According to AM05, orthorhombic NiSi (Pmmn) has a N(E) within ~0.4 eV of E_F of 0.285 states/eV per atom.
At the GGA-PBEsol level, a (010)-oriented monoclinic Cu2ZnSiS3Te surface (Cm) (slab thickness = 11.3 Å) shows an ionization potential (IP) of 5.50 eV.
At the GGA-PBEsol level, orthorhombic TiVO4 (Pmc21) shows a cell volume per atom of 15.9 Å³/atom.
At the r²SCAN level, Pb3SnSe4 (Pmn21) shows a computed max. energy gap near E_F of 0.502 eV and a computed HOMO-LUMO gap of 0.502 eV.
At the HSE level, Ge2Si3C2 (Cm) shows a N(E) within ~0.4 eV of E_F of 0.098 states/eV per atom.
According to r²SCAN, V_Cl⁰ in tetragonal KAcCl4 (P4/mmm) (24 atoms per supercell) has a computed max. energy gap near E_F of 3.950 eV and a computed HOMO-LUMO gap of 0.911 eV.
According to r²SCAN, orthorhombic Ni3Cu (Imm2) has a cell volume per atom of 10.7 Å³/atom.
According to HSE, the (001) surface of CsVS2 (C2/c) (10.3 Å film) (remark: doubtful: this k-mesh is coarse for a metal) has an E_vac − E_CBM of 3.07 eV.
According to PET-OMat-S (machine-learned potential), Co_Fe (next to 4 Fe and 4 Ge) in D03 Fe3Ge (on 1 of 24 sublattice sites) has a substitution energy E_sub of -0.32 eV.
According to SOGGA, tetragonal BeZnGe2As4 (I-4) has a hole effective mass (harmonic mean over directions) of 0.123 m_e.
At the HSE level, a (11-20)-oriented rhombohedral Pb3Sn2Se5 surface (R-3m) (slab thickness = 8.5 Å) shows a computed smallest direct gap of 1.492 eV.
According to r²SCAN, a (11-20)-oriented trigonal Rb2NaMnH6 surface (P-3m1) (slab thickness = 5.9 Å) has a γ_surf of 0.26 J/m^2.
According to GGA-PBEsol, tetragonal CsNaMg2Bi2 (P4mm) has a G_Hill of 7.92 GPa, an isotropic Young's modulus in the Voigt–Reuss–Hill (VRH) scheme of 20.53 GPa, an elastic constant C11 of 46.71 GPa, an elastic constant C12 of 4.08 GPa, an elastic constant C13 of 9.65 GPa and an elastic constant C33 of 19.81 GPa.
According to HLE17, Os_Fe in δ-FeAl3Si2 (Pbcn) (on 1 of 4 sublattice sites) has a N(E) within ~0.4 eV of E_F of 0.246 states/eV per atom.
According to BEEF-vdW, Zn substituting for Sn in WNi9Sn2 (P4/mmm) (1 in 8) has a N(E) within ~0.4 eV of E_F of 0.737 states/eV per atom.
According to HISS, trigonal Mg9Zr3Zn2Cu22 (P31m) (middle dopant pair) has a N(E) within ~0.4 eV of E_F of 0.312 states/eV per atom.